Simulation summary

r2SCAN-D4/SMD//B3LYP-D4 run on the aqueous cleavage of the Ge-Sn bond of GeF3-SnH3 (a cluster model of GeSn) by HF, 3 further explicit waters, etchant at 1 mol/L, associative path (remark: this method missed its lab check; no saddle was found, so a constrained structure stands in for it; in ωB97M-V/SMD it lies below a neighboring minimum, so is no barrier from that side) finished: Gibbs free energy change at 25 °C from the separated reactants to transition state 1 (Ge-O bond-forming step) = 29.9 kJ/mol
r2SCAN meta-GGA run on non-crystalline In-Zn oxide of metal composition In:Zn = 1:3, O atom (bonded to 4 Zn; 2.66 Å from the defect) at interstitial H (charge -1; as H on metal; nearest metals Zn at 1.7 Å, Zn at 1.7 Å, In at 2.6 Å, Zn at 2.8 Å and Zn at 3.0 Å) (remark: not checked against measurements; a learned potential made the glass; usually not the lowest form at this charge; includes a lasting rearrangement of the glass; without the cell's charged background, about 0.2 eV higher per unit of positive charge; with the core hole its sign may differ) finished: initial-state O 1s binding energy relative to the average for oxygen in the defect-free film = -0.38 eV, O 1s binding energy shift in the initial-state approximation, relative to the same atom without the defect = -0.02 eV
BEEF-vdW on rescaled rev-vdW-DF2 geometries run on Hf in place of one Ru atom 2.1 Å below the Ru(0001) surface (remark: the same calculation in rev-vdW-DF2 missed its lab check on pure metals) finished: energy to replace one ruthenium atom with hafnium using the elemental solids as reservoirs = -1.09 eV, impurity segregation energy, E(this site) − E(same site type 4.2 Å deep) = -0.48 eV
ωB97M-V//ωB97X-D3(BJ) run on reactant-complex minimum on the gas-phase potential energy surface for the addition MoO2Br2 + NH3 → MoO(NH2)(OH)Br2, singlet (remark: not checked against measurements) finished: enthalpy change from the free reactants at 298 K = -66.0 kJ/mol